HSE gives As_Ge (4-fold site) in Ca₂Cu₄PtGe₃ [C222] (1 in 9) a density of states within about 0.4 eV of the Fermi energy of 0.314 states/eV per atom.

AM05 predicts that a neutral Mg vacancy in MgLaNi4 [F-43m] (24-atom cell) has a density of states within about 0.4 eV of the Fermi energy of 0.918 states/eV per atom.

BEEF-vdW gives SrCa₂Zn₂ [P4/mbm] a density of states within about 0.4 eV of the Fermi energy of 0.827 states/eV per atom.

GGA-PBEsol predicts that Cu_Pt (next to 1 Mg and 11 Pt) in MgPt₈ [I4/mmm] (1 in 24) has a density of states within about 0.4 eV of the Fermi energy of 1.009 states/eV per atom.

HSE gives neutral Cu_Si in TiCuGeSi [P4/nmm] (32-atom cell) a density of states within about 0.4 eV of the Fermi energy of 0.377 states/eV per atom.

GGA-PBEsol predicts that W_Pu in PuZn₂ [Fd3̄m] (1 in 8) has a density of states within about 0.4 eV of the Fermi energy of 1.604 states/eV per atom, a near-E_F spin polarization of 62.03 %, a total magnetic moment per cell of 37.38 Bohr magnetons and a maximum atom-resolved spin moment of 4.988 Bohr magnetons.

GGA-PBEsol gives Sb_Sn in L21 TmPd₂Sn (1 in 8) a density of states within about 0.4 eV of the Fermi energy of 2.064 states/eV per atom, a near-E_F spin polarization of -77.77 %, a total magnetic moment per cell of 11.68 Bohr magnetons and a maximum atom-resolved spin moment of 1.459 Bohr magnetons.

GGA-PBEsol gives Pb_Pd in PdTe₅ [P2/m] (1 in 4) a density of states within about 0.4 eV of the Fermi energy of 0.499 states/eV per atom.

r²SCAN gives a neutral O interstitial in TaRuPt2 [P4/mmm] (32-atom cell) a density of states within about 0.4 eV of the Fermi energy of 0.560 states/eV per atom.

rev-vdW-DF2 predicts that Bi_Te (site 3 of 6) in WMoSeTe₃ [Pm] (16.7% Bi) has a density of states within about 0.4 eV of the Fermi energy of 0.444 states/eV per atom.

r²SCAN predicts that La₈Au₆LiCu [Fmm2] has a density of states within about 0.4 eV of the Fermi energy of 0.846 states/eV per atom and a La₄Au₃Cu–La₄Au₃Li mixing energy (Pmm2 endmembers as reference) of -0.608 meV atom⁻¹.

r2SCAN+SOC predicts that Sc_Ti (site 1 of 2) in Ti₂TaNbC₄ [P4mm] (1 in 8) has a density of states within about 0.4 eV of the Fermi energy of 0.251 states/eV per atom.

HSEsol predicts that a neutral In interstitial in Ir4InSe8 [I-4m2] (26-atom cell) has a density of states within about 0.4 eV of the Fermi energy of 0.124 states/eV per atom.

r2SCAN+D4 gives Ag12Zn3Al [P4/mmm] a density of states within about 0.4 eV of the Fermi energy of 0.280 states/eV per atom.

r2SCAN-L predicts that Ni_Cu in La₄CuZn [P4/mmm] (1 in 4) has a density of states within about 0.4 eV of the Fermi energy of 1.315 states/eV per atom.

GGA-PBEsol predicts that Cd substituting for Zn (6-fold site) in ZrNiZn3 [P-1] (1 in 18) has a density of states within about 0.4 eV of the Fermi energy of 0.553 states/eV per atom.